Simulation summary

Compound & System & Functional & Remark & Binding energy of occupied level 5 (counted from the highest, with levels of like energy grouped) [eV] & Binding energy of occupied level 6 (counted from the highest, with levels of like energy grouped) [eV] & Binding energy of occupied level 7 (counted from the highest, with levels of like energy grouped) [eV] \\
\hline
gaseous ClNO & name: nitrosyl chloride & G0W0@ωB97X-D3(BJ)//ωB97X-D3(BJ) & not checked against measurements & 22.6 & 26.0 & 39.2 \\